First-principles data

Formula  Space group  Method  Result
orthorhombic Co3FeLa2  No. 63  DFT (r2SCAN)  field gradient Vzz (La) -6.87 ×10²¹ V/m²; field gradient's asymmetry (La) 0.17; quadrupole coupling size (La) 34.2 MHz; highest NQR line (La) 7.31 MHz; field gradient Vzz (Fe) -4.14 ×10²¹ V/m²; field gradient's asymmetry (Fe) 0.62
monoclinic CoPd4Pt  No. 12  DFT (r2SCAN)  mean Bader charge (Co) 0.65 e; mean Bader charge (Pd) -0.08 e; mean Bader charge (Pt) -0.33 e